Calculated properties

According to HSE06 on r2SCAN geometries, an O atom (bonded to 1 In, 1 Ga and 2 Zn; 3.04 Å from the defect) at an O vacancy holding two H (charge +2; as one H on metal and a hydroxyl; the missing O was bonded to 2 In and 1 Ga; nearest metals Ga at 1.7 Å, In at 2.0 Å, In at 2.3 Å, In at 3.6 Å and Zn at 4.6 Å) in low-density a-InGaZnO4 (ρ = 4.75 g/cm³) (remark: such values missed their lab check; a learned potential made the glass) has a C_Q(¹⁷O) of -3.08 MHz.

At the optB88-vdW//r2SCAN+rVV10 level, Mo(C6H6)2 adsorbed on a full inhibitor layer of acetic acid (bound by AcOH → C2H3O2* + ½ H2; 7.4 per nm²), less one molecule per cell, on bare (110) face of tungsten (1.48 nm² cell) (remark: not checked against measurements; a structure isn't fully relaxed) shows a non-dissociative adsorption energy (negative if bound) of -0.47 eV.

At the r²SCAN level, the fcc Ir(111) / 2 atomic planes of hcp Ti(0001) / fcc Ir(111) junction (listed from the bottom up, matched at 16:13:16 surface cells, strained by up to 1.8%, each crystal's close-packed rows turned from the last one's by 14° then 14°, the two leads aligned) (remark: an idealized interface; a layer is distorted or partly rebuilt; a lower structure may exist) shows an Ir–Ti interlayer distance (Ir underneath) of 2.15 Å and a shortest Ir–Ti distance across the interface between the lower Ir and the Ti layer of 2.38 Å.

According to r2SCAN ΔSCF on r2SCAN+rVV10 geometries, a C atom (bonded to H, 2 C and Co; one of 9 alike) of intact adsorbed CoCp2 on Ru(0001) surface with a 1/4 ML p(2×2) oxygen adlayer in hcp hollow sites (coverage 0.99 per nm²) (remark: not checked against measurements) has an initial-state C 1s CLS vs C bonded to 4 H in CH4(g), after adding Φ of the adsorbate-free surface of 3.57 eV.

According to HSE06 ΔSCF on r2SCAN+rVV10 geometries, an N atom (bonded to H and 2 C, and to Si of the surface) of intact adsorbed HNMe2 on dehydrated a-SiO2 surface carrying free OH groups (1.4 per nm²) alongside strained, exposed Si atoms (coverage 0.69 per nm²) (remark: its lab check passed, but had no case like this; one small patch, and a learned potential made the glass; the surface is metastable, as it has a lower form) has a BE(N 1s) relative to E_vac of the surface prior to adsorption (single-line experimental calibration) of 407.55 eV.

According to LAK on r2SCAN geometries, a Zn atom (neighbours O at 1.89, 1.94 and 1.97 Å; H at 1.75 and 1.83 Å; nearest metal Ga at 2.73 Å; 1.75 Å from the defect) at an O vacancy holding two H (charge +1; as two H on metals; the missing O was bonded to 2 Ga and 1 Zn; nearest metals Zn at 1.8 Å, Ga at 1.9 Å, Ga at 2.2 Å, Ga at 3.0 Å and Ga at 3.3 Å) in non-crystalline Ga-Zn oxide of metal composition Ga:Zn = 2:1 (remark: a learned potential made the glass; the structure isn't a minimum in HSE06; the isotropic part lacks core polarization; this form is never the stable one in HSE06) has an isotropic HFCC of ⁶⁷Zn of -42.5 MHz, a smallest-magnitude principal value of the ⁶⁷Zn hyperfine tensor of -27.1 MHz, a principal value of A(⁶⁷Zn) with the second-largest magnitude of -46.3 MHz and a principal value of A(⁶⁷Zn) with the largest magnitude of -54.1 MHz.

At the rev-vdW-DF2//PBE0-D3(BJ) level, the gas-phase reaction TaI4 → TaI3 + I (remark: not checked against measurements) shows a molar enthalpy of reaction at 298 K of 311.0 kJ mol⁻¹.

At the ωB97X-D3(BJ) level, the complex formed between TaI5 and SiH3 prior to the gas-phase abstraction yielding TaI4 and SiH3I (doublet) shows an excess of spin-up over spin-down electrons on the first reactant's atoms of 0.11.

At the rev-vdW-DF2//r2SCAN+rVV10 level, the reaction Mg (adatom) + In (top layer) → Mg (top layer) + In (adatom) (an adatom's exchange into the top layer) on InN(11-20) clean surface (1.40 nm² cell) (remark: not checked against measurements) shows an Ea of 0.38 eV and an energy barrier of the reverse step of 1.58 eV.

At the HISS level, molecular O2 trapped interstitially in an amorphous In/Ga/Zn oxide, In:Ga:Zn = 2:1:1 (at a site beside a void where it rests at charge 0 as a triplet O2 molecule, with O bonded to In at 2.61 Å, and O bonded to Zn at 2.30 Å, Fermi level at the conduction band minimum, against O2 gas) (remark: a learned potential made the glass; not checked against measurements, and a related check on crystals missed; without dispersion; one site in one model; includes a lasting rearrangement of the glass) shows a formation energy of the defect in the -1 charge state of 0.09 eV and a formation energy of the defect in the -2 charge state of -0.94 eV.

At the scalar-relativistic MP2 level, a single gas-phase pair of neutral Co and Pb atoms (lowest electronic state found, head-on collision, by centre-of-mass energy) (remark: not checked against measurements; lacks spin-orbit coupling, which matters here; less sure, as one determinant describes the pair poorly; far from CCSD(T), as second order isn't enough) shows a minimum approach distance at an energy of 1 eV of 1.748 Å, a minimum approach distance at an energy of 3 eV of 1.687 Å and a minimum approach distance at an energy of 30 eV of 1.386 Å.

According to r2SCAN+rVV10, a top Zr atom (originally bonded to already come out onto the surface, 6.4 Å from its site, and has 6 F) carrying 2 OCH3 (the surface has 2 F fewer) on ZrO2(-111) (monoclinic, fluorinated surface, 18.0 F/nm²) (in a rebuilt form of the surface, 1.33 nm² cell) (remark: includes a rearrangement of the surface; the surface has many rebuilt forms, and lower ones may exist; the surface is metastable, as it has a lower form) has a net Bader charge on the Zr atom of 2.78 e, a total Bader charge on the ligands of -1.18 e, a Δz(Zr), outward positive of -2.73 Å, a shortest bond length between the Zr atom and the surface of 2.04 Å and a number of bonds still linking the Zr atom to the surface of 5.

At the HSE level, C on O's site next to a vacancy of O in HfO2 [Pca21] (in its lowest form at each charge) (remark: not checked against measurements) shows a relaxation volume in charge state -2 with the Fermi level at the valence band maximum of 5.8 Å3, a charge-state -2 relaxation volume, Fermi level pinned to the conduction band edge of 3.0 Å3, a change in formation energy per unit tensile biaxial strain in the (001) plane for charge state -2 with the Fermi level at the valence band maximum of -137 meV/% and a slope of defect formation energy vs. tensile strain, uniaxial stress along [100], charge -2, Fermi level at the valence band edge of 3 meV/%.

According to r2SCAN-D4/SMD//B3LYP-D4 with no outer waters, CH4N2O binding to [In(H2O)6]³⁺ in water (giving [In(CH4N2O)(H2O)5]³⁺ + H2O) (ligand, in any protonation state: urea) (remark: the same calculation in ωB97M-V/SMD missed its lab check; the method's mean absolute error on like measurements is 8.8 log units) has a log10 of the complex formation constant at 25 °C of 2.0.

According to RPBE//r2SCAN+rVV10, the etch step (*Si)2SiF2 + HF(g) + H2O(g) → (*Si)SiF3 + *SiH + H2O(g) (HF breaking the Si-Si back bond, with H2O as the proton's relay; once the site has reacted with 1 HF) on dimer-reconstructed Si(100)-(2×1) surface with each dimer atom capped by one H (1.18 nm² cell) (remark: r2SCAN+rVV10 missed its lab check on barriers) has an E(TS) − E(adsorbed state) of 1.46 eV, a ΔETS (relative to the separated reactants) of 1.36 eV and a backward barrier from the adsorbed product state of 1.86 eV.

At the harmonic transition-state theory on rev-vdW-DF2 level, the reaction N(CH3)3(a) → CH3N(CH2)CH3(a) + H(a) on Al-terminated γ-TiAl(110) (remark: this method missed its lab check on barriers) shows a log10 k_fwd (s⁻¹) at 200 °C of -2.2, a log10 k_fwd (s⁻¹) at 300 °C of 0.4, a log10 k_fwd (s⁻¹) at 400 °C of 2.3, a log10 of the reverse rate constant in s⁻¹ at 300 °C, per site at unit coverages of 0.1 and a log10 γ at 300 °C, γ = reaction probability per gas-surface collision of -7.7.

At the r²SCAN level, a Ti atom (bonded to 1 O at 2.05 Å and 5 N at 2.08 to 2.12 Å; bonded to the added O; 2.1 Å into the electrode from the electrode's outer plane) at O on N's site (in the electrode's outer plane) in a stack of amorphous HfO2 between TiN(001) electrodes (remark: one small model of the interface; the stack has a lower, rebuilt form) shows a net atomic charge of Ti from Bader analysis of the ground state of 1.86 e.

According to HSE, GaN (wurtzite), Ca content 4.17% and Si content 4.17% of cation sites (stress-free, one quasi-random Ga44Ca2Si2N48 cell, single domain) (remark: not checked against measurements) has a piezoelectric stress constant e33 of 0.79 C m⁻², a piezoelectric stress constant e31 of -0.41 C m⁻², a piezoelectric stress constant e15 of -0.31 C m⁻² and a piezoelectric modulus e31,f of a laterally clamped film of -0.63 C m⁻².

At the GGA-PBEsol level, the (112)[1-10] symmetric tilt GB of θ-CuAl2 with an interstitial O solute (one solute atom per 0.83 nm²) (remark: not checked against measurements) shows an energy of the solute at its most stable segregation site minus that at an interstitial site in bulk CuAl2 of -0.15 eV.

At the PBE0-D4//rev-vdW-DF2 level, gaseous AlC12H27O3 in the saturated vapor over solid Al2(OtBu)6 (molecular crystal, space group P-1, 1 formula unit per primitive cell, hypothetical packing copied from the In analogue, an ordered model of a disordered crystal) (remark: the same calculation in rev-vdW-DF2 missed its lab check on differences between like compounds; melting and decomposition are ignored; this method overstates metal-organics' vapor pressures, on average over tenfold) shows a gas-phase mole fraction at the 1 Torr saturation temperature of 4.4e-14.

According to HSE, the complex formed by a nitrogen atom occupying an oxygen lattice site and an oxygen vacancy (N_{O}–V_{O}) in ZnO (charge 0, spin 1/2, about Cs symmetry, nucleus: N with 4 Zn at 1.87 to 1.96 Å, part of the defect, 4.55 Å from the atom with the most spin) (remark: this charge is never the stable one) has an a_iso(¹⁴N) of 9.87 MHz, a ¹⁴N anisotropic hyperfine constant b (A∥ = a + 2b) of 3.57 MHz, a ¹⁴N NQCC of 0.98 MHz, a ηQ of 0.29, a Voronoi spin population of the atom of 0.071 electrons and a s-orbital spin population in the atom's PAW sphere of 0.004 electrons.

At the optB88-vdW//rev-vdW-DF2 level, the Cp-covered NbSi2(10-12) surface terminated by Si (1.53 nm² cell) (remark: not checked against measurements; the surface itself rearranges) shows an average formation energy per adsorbate at a coverage of 5.2 nm⁻², relative to gas-phase CH4 and H2 of 5.79 eV and an average formation energy per adsorbate at a coverage of 5.9 nm⁻², relative to gas-phase CH4 and H2 of 6.02 eV.

According to r2SCAN+rVV10, the reaction Si-O + HCl → Si-Cl + H-O of one molecule with one Si-O bond in carbon-bridged OSG (SiCOH) with bridging CH2:O = 1:3 (model Si32C16O48H32) (at one 1.63 Å bond picked as typical, with the attacked Si bonded to 3 O and 1 C, and the leaving O to 2 Si at an angle of 140° to the bond, at the transition state) (remark: the glass is a bond-switching model; the attacked bond doesn't fully break) has an imaginary frequency (rest of the glass fixed) of 447 cm⁻¹, a Si–O distance for the scissile bond (attacked to departing atom) of 1.91 Å, a Si···Cl separation of the attacked centre and the guest molecule's Cl of 2.29 Å, a d(Cl_molecule–H_transferred) of 3.16 Å and a d(O_leaving–H_transferred) of 0.97 Å.

According to transition-state theory on rev-vdW-DF2//r2SCAN+rVV10, MoCl5 adsorbed on a full inhibitor layer of (dimethylamino)trimethylsilane (bound by SiMe3(NMe2) → SiC5H14N* + ½ H2; 2.0 per nm²), less one molecule per cell, on bare (0001) face of cobalt (1.47 nm² cell) (remark: not checked against measurements; with estimated vibrations) has an Arrhenius activation energy for molecular desorption (400 °C) of 4.47 eV, a log10 k_des (k_des in s⁻¹) for desorption of the intact molecule at 250 °C of -25.2, a log10 k_des (k_des in s⁻¹) for desorption of the intact molecule at 400 °C of -15.5 and a log10 k_des (k_des in s⁻¹) for desorption of the intact molecule at 550 °C of -9.5.

According to ωB97M-V//ωB97X-D3(BJ), the gas-phase dissociative electron attachment e⁻ + MoCp2H → MoCpH + Cp⁻ (remark: not checked against measurements; a ground state's spin is unsure) has a thermochemical reaction threshold ΔE(0 K) of 3.15 eV.

At the optB88-vdW//rev-vdW-DF2 level, the reaction HiPr-amd* → iPr-amd* + H* on Si-terminated CoSi2(111) (HiPr-amd: N,N'-diisopropylacetamidine, iPr-amd: N,N'-diisopropylacetamidinate) (remark: not checked against measurements) shows a ΔrE for separately adsorbed species of -0.15 eV.

According to DD-RSH-CAM, a palladium atom occupying a gallium lattice site (Pd_{Ga}) in GaAs has a nearest-neighbour distance dNN of Pd (neighbour: As), charge +1 of 2.38 Å, a magnitude of the Pd displacement from its lattice site for defect charge +1 of 0.21 Å, a nearest-neighbour distance dNN of Pd (neighbour: As), charge 0 of 2.41 Å, a magnitude of the Pd displacement from its lattice site for defect charge 0 of 0.10 Å, a nearest-neighbour distance dNN of Pd (neighbour: As), charge -1 of 2.38 Å and a magnitude of the Pd displacement from its lattice site for defect charge -1 of 0.02 Å.

At the rev-vdW-DF2 level, the reaction Al(C2H5)3(g) → 1/4 Al4C3(s) + 3/2 C(s) + 15/4 CH4(g) (remark: this method missed its lab check, putting depositions too far uphill) shows an E_elec(products) − E_elec(reactants) of -2.50 eV, a Gibbs free energy of reaction at 200 °C and 1 bar partial pressure of each gas of -4.00 eV, a Gibbs free energy of reaction at 300 °C and 1 bar partial pressure of each gas of -4.27 eV and a Gibbs free energy of reaction at 400 °C and 1 bar partial pressure of each gas of -4.53 eV.

At the PBE0-D3(BJ)//ωB97X-D3(BJ) level, the gas-phase dissociative electron attachment e⁻ + Si(NMe2)3(NEtMe) → Si(NMe2)3⁻ + NEtMe (remark: not checked against measurements) shows a thermochemical reaction threshold ΔE(0 K) of 3.08 eV.

According to r2SCAN on HSE06 geometries, an indium atom occupying a silicon lattice site (In_{Si}) in 4H-SiC (4H polytype, charge 0, spin 1/2, on the hexagonal site of Si, about C1 symmetry, nucleus: In with 4 C at 2.10 to 2.18 Å, part of the defect, 2.18 Å from the atom with the most spin) has a CQ(¹¹⁵In) of 275 MHz and a Voronoi spin population of the atom of 0.038 electrons.

At the r2SCAN+rVV10 level, AlMe2Cl adsorbed on fluorinated bixbyite In2O3(111), with 3.4 bridging F per nm² (coverage 0.56 per nm², intact) (remark: at best metastable, as a reacted form is lower in r2SCAN+rVV10) shows a surface distortion energy of 0.40 eV, a distortion energy of the adsorbate, E_dist,ads of 0.76 eV, an interaction energy between the distorted adsorbate and distorted surface of -3.61 eV and an Ec^nl contribution to E_ads of -0.43 eV.

At the r²SCAN level, an O vacancy with added NH near the interface of amorphous HfO2 on amorphous In2O3 (2.4 Å into the amorphous In2O3 from interface 1) (remark: one site in one model; the glass itself may hold the carrier; the passivant doesn't stay bonded at the defect; includes a wider rearrangement of the stack; its depth differs with its charge; the same calculation in HSE06 missed its lab check) shows a thermodynamic transition level ε(+4/+3) relative to the valence band maximum of amorphous In2O3 of 0.67 eV, a thermodynamic transition level ε(+3/+2) relative to the valence band maximum of amorphous In2O3 of 0.77 eV and a thermodynamic transition level ε(+2/0) relative to the valence band maximum of amorphous In2O3 of 1.04 eV.